With r2SCAN, we obtain for Cr2Ni9Cu (P4/mmm, No. 123) a maximum ρλ over the transport axes of 20.0 ×10⁻¹⁶ Ω m² and a transport spin polarisation of -5 %. With r2SCAN, we obtain for SrScIn (P63/mmc, No. 194) a quasi-static Q_LSPR (−ε1/ε2) at 633 nm of 0.32, a solar-weighted absorptance of an optically thick sample of 44 %, a daylight transmittance of a 10 nm film of 38 %, a width of the energy range where the principal components of Re ε differ in sign of 0.00 eV and an average interband ε₂ between 800 and 2500 nm of 34. Calculations on Sc4C (P-3m1, No. 164) with r2SCAN yield an average interband ε₂ between 800 and 2500 nm of 15. With r2SCAN, we obtain for Sr2MgRh4Ge3 (P-4m2, No. 115) a width of the energy range where the principal components of Re ε differ in sign of 0.00 eV and an average interband ε₂ between 800 and 2500 nm of 36. With r2SCAN+rVV10, we obtain for LaSnOSe2 (P4/nmm, No. 129) a 5p orbital population per Sn atom (occupied states) of 1.5, a normalized first moment of the occupied Sn 5p projected density of states about EF of -3.22 eV, a 2p orbital population per O atom (occupied states) of 4.7, a normalized first moment of the occupied O 2p projected density of states about EF of -2.58 eV, a 4p orbital population per Se atom (occupied states) of 4.5 and a normalized first moment of the occupied Se 4p projected density of states about EF of -2.25 eV. Calculations on NbMnCoRu (F-43m, No. 216) with r2SCAN yield an unscreened Drude plasma frequency ħω_p of 2.73 eV, an energy of the lowest plasmon mode of 9.72 eV, a solar-weighted absorptance of an optically thick sample of 43 %, a daylight transmittance of a 10 nm film of 14 % and an average interband ε₂ between 800 and 2500 nm of 36. With r2SCAN shifted to the HSE06 gap, we obtain for lead fluoride sulfate (C2/c, No. 15) an E_onset (direct absorption, α = 1/μm) of 5.19 eV, a calculated excess of the optical onset over the energy gap of 0.14 eV, an E_onset (direct absorption, α = 10/μm) of 5.75 eV, an absorption coefficient at 589 nm from direct transitions of 0.00 per μm and an ideal solar cell efficiency for a 0.5 μm thick absorber with direct absorption only of 0.0 %. Calculations on SrAlSn3 (I4mm, No. 107) with r2SCAN yield a maximum ρλ over the transport axes of 131 ×10⁻¹⁶ Ω m². With r2SCAN+rVV10, we obtain for C22H18N4O6 (P-1, No. 2) an E(VB) − E(VB−1) of 0.07 eV. With r2SCAN, we obtain for Ba2Cu3As4 (Ibam, No. 72) an interband imaginary permittivity ε″ at 0.5 eV of 11, an interband imaginary permittivity ε″ at 0.75 eV of 8.7, an interband imaginary permittivity ε″ at 1 eV of 9.5, an interband imaginary permittivity ε″ at 1.25 eV of 8.5, an interband imaginary permittivity ε″ at 1.5 eV of 9.6 and an interband imaginary permittivity ε″ at 2 eV of 15. Calculations on Cu2ZnF8 (P21/c, No. 14) with r2SCAN shifted to the HSE06 gap yield a refractive index in the long-wavelength limit of 1.78, an ε∞ of 3.15, a real refractive index (589 nm) of 1.85, a long-wavelength birefringence of 0.428, a birefringence (λ = 589 nm) of 0.504 and an Abbe number of 12. With r2SCAN, we obtain for Mg8In2Sn (C2/m, No. 12) an interband imaginary permittivity ε″ at 0.5 eV of 131, an interband imaginary permittivity ε″ at 0.75 eV of 80, an interband imaginary permittivity ε″ at 1 eV of 57, an interband imaginary permittivity ε″ at 1.25 eV of 43, an interband imaginary permittivity ε″ at 1.5 eV of 33 and an interband imaginary permittivity ε″ at 2 eV of 20. With r2SCAN, we obtain for Mg2FeRuAs2 (C2/m, No. 12) a net spin moment of 0.00 Bohr magnetons per atom. Calculations on Ca8In (I4/mmm) with r2SCAN yield an interband imaginary permittivity ε″ at 3 eV of 3.2 and an interband imaginary permittivity ε″ at 5 eV of 2.2. Calculations on CoIrPt (I4mm, No. 107) with HSE06 yield a calculated Eg of 0.00 eV. With r2SCAN, we obtain for Fe5Ni6Ir (Immm, No. 71) a Drude plasma energy ħΩ_p of 5.09 eV, an rms band velocity at the Fermi level of 4.31 ×10⁵ m/s, a λ × ρ0 of 10.0 ×10⁻¹⁶ Ω m², a minimum plasma energy ħω_p of 4.87 eV, a Drude plasma energy (maximum over directions) of 5.48 eV and a figure of merit ρλ along the optimal transport axis of 8.54 ×10⁻¹⁶ Ω m². Calculations on PaU2S6 (Immm, No. 71) with r2SCAN yield a volume magnetization μ0M of 0.28 T and a P(EF) of 100 %. Calculations on Ba2Bi3 (Pnna, No. 52) with r2SCAN+rVV10 yield an average Bader charge of Ba of 1.25 e and an average Bader charge of Bi of -0.83 e. With r2SCAN, we obtain for Ni6IrPt (P4/mmm, No. 123) a Drude plasma energy ħΩ_p of 5.93 eV, an rms band velocity at the Fermi level of 3.46 ×10⁵ m/s, a λ × ρ0 of 6.52 ×10⁻¹⁶ Ω m², a minimum plasma energy ħω_p of 5.76 eV, a Drude plasma energy (maximum over directions) of 6.01 eV and a figure of merit ρλ along the optimal transport axis of 6.17 ×10⁻¹⁶ Ω m². Calculations on HfCoPt2 (I4/mmm, No. 139) with r2SCAN yield an unscreened Drude plasma frequency ħω_p of 4.62 eV, a lowest unscreened intraband plasma energy over electric-field directions of 4.13 eV, an energy of the lowest plasmon mode of 14.43 eV, a solar-weighted absorptance of an optically thick sample of 47 %, a daylight transmittance of a 10 nm film of 20 % and a width of the energy range where the principal components of Re ε differ in sign of 0.00 eV. With r2SCAN+U, we obtain for AgMn3O8 (C2/m) a D(EF) of 0.16 per eV per atom. Calculations on Fe2OBr3 (C2/m) with r2SCAN+U+rVV10 yield a formation energy of -0.90 eV per atom. With HSE06, we obtain for Pd2Sn (P63/mmc, No. 194) a calculated Eg of 0.00 eV. In the lab, Pd2Sn (C37, Pnma) shows a band gap of 0 eV (a metal, no gap). Calculations on BaLaCuO3 (Cmcm, No. 63) with r2SCAN shifted to the HSE06 gap yield a na(589 nm) of 2.11, a refractive index nb at 589 nm of 2.01 and a real part of the refractive index for E ∥ c at 589 nm of 2.03. Calculations on AuNpI6 (C2/m, No. 12) with r2SCAN+rVV10 yield a transport spin polarisation of -31 %. Calculations on Er2Pd2In (P4/mbm) with r2SCAN yield a maximum ρλ over the transport axes of 23.0 ×10⁻¹⁶ Ω m². Calculations on Zr2MoPd (P4/mmm, No. 123) with r2SCAN yield a zirconium 4d density of states at the Fermi energy per eV per zirconium atom of 0.48, a molybdenum 4d density of states at the Fermi energy per eV per molybdenum atom of 0.96 and a palladium 4d density of states at the Fermi energy per eV per palladium atom of 0.13. With r2SCAN+rVV10, we obtain for RbTlPaBr6 (P-31c) a mean Rb Bader volume of 29.6 Å3, a mean Tl Bader volume of 34.0 Å3, a mean Pa Bader volume of 20.8 Å3 and a mean Br Bader volume of 42.4 Å3. Calculations on LaZr2Pt2 (I4/mmm, No. 139) with r2SCAN yield a Drude plasma energy ħΩ_p of 4.44 eV, an rms band velocity at the Fermi level of 5.10 ×10⁵ m/s, a λ × ρ0 of 13.0 ×10⁻¹⁶ Ω m², a minimum plasma energy ħω_p of 4.11 eV, a Drude plasma energy (maximum over directions) of 4.59 eV and a figure of merit ρλ along the optimal transport axis of 11.9 ×10⁻¹⁶ Ω m². Calculations on W4O4(PO4)5 (Cc, No. 9) with r2SCAN+U shifted to the HSE06 gap yield a refractive index in the long-wavelength limit of 1.89, an ε∞ of 3.57, a real refractive index (589 nm) of 1.95, a long-wavelength birefringence of 0.060, a birefringence (λ = 589 nm) of 0.072 and an E_onset (direct absorption, α = 1/μm) of 1.30 eV. With r2SCAN+rVV10, we obtain for Ba3CaI8 (Cm) a mean Ba Bader volume of 29.3 Å3, a mean Ca Bader volume of 15.3 Å3 and a mean I Bader volume of 53.7 Å3. Calculations on Sc2Co2Ge (Immm, No. 71) with r2SCAN yield a stiffness matrix element C44 of 31.1 GPa, a stiffness matrix element C55 of 52.8 GPa and a stiffness matrix element C66 of 76.8 GPa.